Within r²SCAN, Al1 Ga1 N1 Sb1 [P3m1, no. 156] (remark: doubtful) is found to have a density of states within about 0.4 eV of the Fermi level of 0.256 states/eV per atom.